First-principles data

## SiF$_{4}$ adsorption on fluorinated β-Ga$_{2}$O$_{3}$(010) (2.9 F_t and 8.7 F_br per nm²), undissociated, 0.73 molecules/nm²
r2SCAN+rVV10 results
remark: the surface is metastable, as it has a lower form
shortest F-Ga bond length between adsorbate and surface: 2.15 angstrom
largest Δd(Si-F) on adsorption: 0.050 angstrom

## atomic F adsorbed on GaAs(100)-(2×2), ending in As-S pairs, areal density of adsorbates: 0.78 nm⁻²
r2SCAN+rVV10 results
remark: a bond of the surface opens
shortest F-Ga bond length between adsorbate and surface: 1.81 angstrom